{"compound": "non-crystalline SiO₂ with 4.1 surface OH groups per square nanometer", "system": "bis(cyclopentadienyl)nickel adsorbed, A = 1.45 nm² per cell", "method": "ωB97M-V//r²SCAN+rVV10", "remark": "not checked against measurements; one patch of a glass that a learned potential made; the slab has a lower form", "energy change on adsorption of the intact molecule (negative if bound) [eV]": -0.88}
{"compound": "bare W(110) slab", "system": "HfCl4 adsorbed on a full inhibitor layer of FC6H4NH2 (bound by FC6H4NH2 → C6H5NF* + ½ H2; 2.7 per nm²), less one molecule per cell,, A = 1.48 nm² per cell", "method": "rev-vdW-DF2//r²SCAN+rVV10", "remark": "not checked against measurements", "energy change on adsorption of the intact molecule (negative if bound) [eV]": -1.63}
{"compound": "amorphous MoO3 with 4.1 OH per nm² (a model of molybdenum's native oxide), carrying the product of O-H* + MoO2(acac)2 → O-MoO2(acac)* + Hacac", "system": "H2 adsorbed, A = 1.46 nm² per cell", "method": "r²SCAN+rVV10", "remark": "not checked against measurements; one patch of a glass that a learned potential made; the precursor's own reaction is doubtful", "energy change on adsorption of the intact molecule (negative if bound) [eV]": -0.08}
{"compound": "bare TiN(100)", "system": "Co(CO)3(NO) adsorbed, 1.16 nm² cell", "method": "rev-vdW-DF2//r²SCAN+rVV10", "remark": "not checked against measurements; its electronic state is in doubt; the adsorbed molecule has a nearly broken bond", "energy change on adsorption of the intact molecule (negative if bound) [eV]": -1.92}
{"compound": "bare Cu(111)", "system": "(2,4-dimethylpentadienyl)(ethylcyclopentadienyl)ruthenium adsorbed on a full inhibitor layer of 3-hexyne (bound by hexyne → C6H9* + ½ H2; 2.7 per nm²), less one molecule per cell,, 1.48 nm² cell", "method": "r²SCAN+rVV10", "remark": "not checked against measurements", "energy change on adsorption of the intact molecule (negative if bound) [eV]": -0.95}
{"compound": "bare Ru(0001)", "system": "(cyclopentadienyl)tris(dimethylamido)hafnium adsorbed on a full inhibitor layer of octylphosphonic acid (bound by OctPO3H2 → PC8H18O3* + ½ H2; 5.7 per nm²), 1.57 nm² cell", "method": "rev-vdW-DF2//r²SCAN+rVV10", "remark": "not checked against measurements", "energy change on adsorption of the intact molecule (negative if bound) [eV]": -0.43}
{"compound": "non-crystalline HfO₂ with 6.7 surface OH groups per square nanometer", "system": "GaCl3 adsorbed on a full inhibitor layer of (dimethylamino)trimethylsilane (bound by SiMe3(NMe2) + H* → SiC3H9* + C2H7N; 2.5 per nm²), less one molecule per cell,, A = 1.19 nm² per cell", "method": "ωB97M-V//r²SCAN+rVV10", "remark": "not checked against measurements; one patch of a glass that a learned potential made", "energy change on adsorption of the intact molecule (negative if bound) [eV]": -2.02}
{"compound": "NH₂/NH-terminated amorphous Si₃N₄ (4.3 NH₂/nm², 4.3 NH/nm²)", "system": "HfCl4 adsorbed on a full inhibitor layer of octylphosphonic acid (bound by OctPO3H2 + NH2* → PC8H18O3* + NH3; 4.3 per nm²), less one molecule per cell,, A = 1.16 nm² per cell", "method": "optB88-vdW//r²SCAN+rVV10", "remark": "not checked against measurements; one patch of a glass that a learned potential made; the reference layer relaxed to a lower form; the slab has a lower form", "energy change on adsorption of the intact molecule (negative if bound) [eV]": -0.50}
{"compound": "unpassivated, adsorbate-free p(2x2) Ge(100) with asymmetric surface dimers", "system": "(tert-butyl)phosphine adsorbed, A = 1.28 nm² per cell", "method": "optB88-vdW//r²SCAN+rVV10", "remark": "not checked against measurements", "energy change on adsorption of the intact molecule (negative if bound) [eV]": -1.35}
{"compound": "a-Al₂O₃ with 7.2 F/nm²", "system": "MoCl5 adsorbed, A = 1.11 nm² per cell", "method": "rev-vdW-DF2//r²SCAN+rVV10", "remark": "not checked against measurements; includes a rearrangement of the surface; one patch of a glass that a learned potential made; the adsorbed molecule has a nearly broken bond; the slab has a lower form", "energy change on adsorption of the intact molecule (negative if bound) [eV]": -1.39}
{"compound": "amorphous TiO2 with 4.1 OH per nm², carrying the product of Ru(acac)2(CO)2 → Ru(acac)2(CO)* + CO", "system": "H2 adsorbed, A = 1.46 nm² per cell", "method": "optB88-vdW//r²SCAN+rVV10", "remark": "not checked against measurements; one patch of a glass that a learned potential made", "energy change on adsorption of the intact molecule (negative if bound) [eV]": -0.11}
{"compound": "bare TaN(100) (cubic, distorted)", "system": "(dimethylamino)trimethylsilane adsorbed, A = 1.54 nm² per cell", "method": "r²SCAN+rVV10", "remark": "not checked against measurements; a structure isn't fully relaxed; the ideal slab's distortion is peculiar to this cell", "energy change on adsorption of the intact molecule (negative if bound) [eV]": -1.44}
{"compound": "bare Mo(110)", "system": "MoF6 adsorbed on a full inhibitor layer of 3-hexyne (bound by hexyne → C6H9* + ½ H2; 3.3 per nm²), 1.54 nm² cell", "method": "rev-vdW-DF2//r²SCAN+rVV10", "remark": "not checked against measurements; it binds more strongly between the inhibitors; the adsorbed precursor is ionized, so this holds only at about one per cell", "energy change on adsorption of the intact molecule (negative if bound) [eV]": -1.21}
{"compound": "Si₀.₅Ge₀.₅(100) terminated with OH on the Si atom and H on the Ge atom of every dimer, on alternate sides of the row", "system": "HfCl4 adsorbed on a full inhibitor layer of (dimethylamino)trimethylsilane (bound by SiMe3(NMe2) + H* → SiC3H9* + C2H7N; 3.3 per nm²), A = 1.22 nm² per cell", "method": "HSE06-D3(BJ)//r²SCAN+rVV10", "remark": "not checked against measurements; one random arrangement of the alloy", "energy change on adsorption of the intact molecule (negative if bound) [eV]": -0.43}